Calculated properties

Q: What does r2SCAN+rVV10 give for scandium(III) telluride in R$\bar{3}$, rhombohedral (300 K)?
A: The κ$_{L}$ along a in a single 100 nm grain is 2.4 W/(m K), the lattice thermal conductivity κ$_{L}$ of an individual 100 nm crystallite along the b axis is 2.4 W/(m K) and the lattice thermal conductivity along the c axis within a single 100 nm grain is 1.8 W/(m K).

Q: What does r2SCAN meta-GGA give for K6CdF8 in Fm-3m?
A: The frequency of the highest phonon mode is 360 cm⁻¹, the DOS-weighted average phonon frequency ω$_{av}$ is 178 cm⁻¹, the first-moment Debye temperature is 341 K, the largest phonon band gap is 10 cm⁻¹, the energy of zero-point lattice vibrations is 33.0 meV per atom and the constant-volume specific heat capacity at 298 K is 0.699 J/g·K.